{"compound": "4H-CSi", "space_group": "P63mc", "system": "Os replacing Si (Os_Si), most stable configuration of each charge state", "method": "HSE06", "remark": "its two charges lie on unlike sites or axes; not checked against measurements", "trap level E_t − E_v (+1/0) [eV]": 1.04, "pressure coefficient of ε(+1/0) − E_V [meV/GPa]": 3, "pressure coefficient of E_C − ε(+1/0) [meV/GPa]": -1}
{"compound": "OH on N's site in free-standing monolayer h-BN", "method": "r2SCAN+rVV10", "remark": "one charge is never the lowest in HSE06 (negative U); such values missed their lab check", "trap level E_t − E_v (+2/+1) [eV]": -0.80, "position of the +2/+1 defect transition level relative to E_vac [eV]": -6.84, "trap level E_t − E_v (+1/0) [eV]": -0.52, "position of the +1/0 defect transition level relative to E_vac [eV]": -6.57}
{"compound": "LiNbO3-type LiO3Ta", "system": "Mg replacing Ta (Mg_Ta)", "method": "DD-RSH-CAM", "remark": "the carriers may be the host's own; a charge may not be stable", "trap level E_t − E_v (+3/+1) [eV]": 1.85, "trap depth E_c − E_t (+3/+1) [eV]": 4.77}
{"compound": "beta-N4Si3", "space_group": "P63/m", "system": "Sb replacing N (Sb_N), N site, CN = 3 (Si), d_avg = 1.74 Å, M = 1 μB (q = -1), 0 μB (q = -2), metastable at q = -2", "method": "HISS", "remark": "it has rearranged away from the named sites; one charge is never the lowest (negative U); this method missed its lab check", "trap level E_t − E_v (-1/-2) [eV]": 5.23, "trap depth E_c − E_t (-1/-2) [eV]": 1.40}